DFT results

DFT-r2SCAN gives an O atom (bonded to 1 Ga and 2 Zn; to 1 In, 1 Ga and 2 Zn without the defect; 3.58 Å from the defect) at interstitial H (charge -1; as H on metal; nearest metals Zn at 1.7 Å, Zn at 1.8 Å, Ga at 3.0 Å, Ga at 3.0 Å and Zn at 3.2 Å) in amorphous InGaZnO4 (a-InGaZnO4) (remark: not checked against measurements; a learned potential made the glass; usually not the lowest form at this charge; without the cell's charged background, about 0.2 eV higher per unit of positive charge; with the core hole its sign may differ) an initial-state O 1s core-level binding energy shift relative to the O average in the defect-free film of -0.16 eV and an initial-state O 1s core-level binding energy shift relative to the same atom in the defect-free structure of -0.29 eV.